Computed values

compound & space group & functional & modulus of rigidity (G) [GPa] & Young's modulus E [GPa] & Poisson's ratio & calculated density [g/cm³] & bulk modulus [GPa] & universal anisotropy index A^U \\
\hline
Na2CaP2O7 & P-1 & DFT-r2SCAN & 27.8 & 70.3 & 0.27 & 2.74 & 49.3 & 1.0 \\